First-principles data

formula & symmetry & method & calculated band gap [eV] \\
\hline
orthorhombic LiH$_2$SI & Pmma, no. 51 & hybrid DFT (HSE06) & 4.70 \\